Calculated properties

According to harmonic transition-state theory on optB88-vdW//rev-vdW-DF2, the reaction HI* → H* + I* on Mo(110) precovered with 2.3 (Cp) per nm² (cell cross-section 1.75 nm^2) (remark: the same calculation in rev-vdW-DF2 missed its lab check on clean surfaces' barriers; the saddle is mainly another motion than the bond's breaking) has a log10 of the forward rate constant in s⁻¹ at 200 °C of 12.5, a log10 of the forward rate constant in s⁻¹ at 300 °C of 12.6, a log10 of the forward rate constant in s⁻¹ at 400 °C of 12.6 and a common logarithm of the rate constant of the back reaction in s⁻¹ per site, at 300 °C and unit coverages of -8.8.